DFT results

| Formula | Space group | Theory | Result |
|---|---|---|---|
| BeZn$_{2}$O$_{3}$ | Cc, No. 9 | r²SCAN | mean atomic volume 9.8 Å³ per atom |
| ordered Mg$_{0.5}$Hg$_{0.5}$Te | R3m, No. 160 | HSE | theoretical band gap 0.98 eV |